DFT results

PBE gives trigonal Ti3Pt3Ge2Si (P3m1, trigonal) a mean electron effective mass of 0.56 m_e.

PBE+D3(BJ) gives an ultrathin sheet of monoclinic ordered W0.5Mo0.5Se2 (Cc, monoclinic) (1 layer) (remark: doubtful) a mean electron effective mass of 0.72 m_e.

PBE gives monoclinic Ga5AlN6 (Cm, monoclinic) a mean electron effective mass of 0.18 m_e.

r2SCAN+D3(BJ) gives a sheet of InSbSeTe2 (R3m) (3 layers) a mean electron effective mass of 0.30 m_e.

optB86b-vdW gives orthorhombic Mg2SnS3 (Immm, orthorhombic) a mean electron effective mass of 0.39 m_e.

PBE predicts that cubic Zr4NiPd3Sn4 (P-43m, cubic) has a mean electron effective mass of 0.50 m_e.

r²SCAN predicts that orthorhombic CsRb3Na2O6 (Pmm2, orthorhombic) has a mean electron effective mass of 1.64 m_e.

PBE+D3(BJ) gives orthorhombic ordered BiSI0.5Cl0.5 (Pmn21, orthorhombic) a mean electron effective mass of 0.38 m_e.

PBE predicts that an ultrathin sheet of trigonal ScGe2SbSe5 (P3m1, trigonal) (1 layer) has a mean electron effective mass of 0.36 m_e.

PBEsol gives rhombohedral ordered Si0.5Ge2.5N4 (R-3m, rhombohedral) a mean electron effective mass of 0.40 m_e.

r²SCAN gives Sn2GeSiO8 (Imm2) a mean electron effective mass of 0.27 m_e.

PBEsol predicts that orthorhombic ordered HfSn0.5Si0.5O4 (Immm, orthorhombic) has a mean electron effective mass of 0.37 m_e.

r²SCAN predicts that orthorhombic ordered Mg0.8Zn0.2O (Immm, orthorhombic) has a mean electron effective mass of 0.36 m_e.

PBE+SOC predicts that an ultrathin sheet of 2H-WTe2 (1 layer) has a mean electron effective mass of 0.39 m_e.

LDA gives rhombohedral ordered Mg0.2Zn0.8S0.2Se0.8 (R3m, rhombohedral) a mean electron effective mass of 0.10 m_e.

WC predicts that Cs2AgInBr3Cl3 (Fmm2) (remark: doubtful: the gap is so narrow that the bands may be inverted) has a mean electron effective mass of 0.20 m_e.

PBE+D3(BJ) predicts that hexagonal GaS (P63mc, hexagonal) has a mean electron effective mass of 0.49 m_e.

LDA predicts that CuTe2Cl (P21/c) has a mean electron effective mass of 0.59 m_e.

PBE gives monoclinic Li4Mn3FeAs4O16 (Pm, monoclinic) (remark: not the ground state; doubtful: the gap is so narrow that the bands may be inverted) a mean electron effective mass of 0.43 m_e.

WC gives tetragonal Li3Cl2I (I4/mmm, tetragonal) a mean electron effective mass of 0.43 m_e.

WC predicts that Al5InPAs5 (Pm) has a mean electron effective mass of 0.36 m_e.

LDA predicts that monoclinic GeP (C2/m, monoclinic) has a mean electron effective mass of 0.40 m_e.

PBE+D3(BJ) gives monoclinic Ge3Si3P4As2 (Cm, monoclinic) a mean electron effective mass of 0.30 m_e.

LAK predicts that monoclinic ordered WSe1.5Te0.5 (C2/m, monoclinic) (remark: doubtful) has a mean electron effective mass of 0.55 m_e.